[PET-OMat-S (machine-learned potential)] Cu2HgSiSeTe3 in Cm: bulk modulus B_0 = 49 GPa
[PET-OMat-S (machine-learned potential)] Ru8Ni in I4/mmm, No. 139: bulk modulus B_0 = 277 GPa
[MACE-MPA-0 (machine-learned potential)] CaZrAsPO8 in Cm: bulk modulus B_0 = 59 GPa
[MACE-MPA-0 (machine-learned potential)] LuCa2SbO6 in R-3, No. 148: bulk modulus B_0 = 132 GPa
[PET-OMat-S+D3(BJ) (machine-learned potential)] Al3InBr12 in C2: bulk modulus B_0 = 17 GPa
[PBEsol] BeLi2Si in Imm2, No. 44: bulk modulus B_0 = 66 GPa
[PBEsol] MoCa2O5 in C2, No. 5: bulk modulus B_0 = 80 GPa
[PBEsol] ScYLa2O6 in R3, No. 146: bulk modulus B_0 = 130 GPa
[PET-OMAD-S (machine-learned potential)] Ta2NbVO10 in P-4m2: bulk modulus B_0 = 113 GPa
[Stillinger-Weber (force field)] Hg2Zn8S2Te3Se5 in C2: bulk modulus B_0 = 70 GPa
[HSE06] RbCsH2Cl4 in I422, No. 97: bulk modulus B_0 = 12 GPa
[r2SCAN] LuO2 in C2/m, No. 12: bulk modulus B_0 = 174 GPa
[PET-MAD-S 1.6 (machine-learned potential)] GaAl4N3As2 in P1, No. 1: bulk modulus B_0 = 132 GPa
[PBEsol] Lu5LaN6 in C2/m, No. 12: bulk modulus B_0 = 171 GPa
[EAM (force field)] Pd4CoFe in P4/mmm, No. 123: bulk modulus B_0 = 191 GPa
[PET-OMat-S (machine-learned potential)] AlRuMnTi in F-43m, No. 216: bulk modulus B_0 = 178 GPa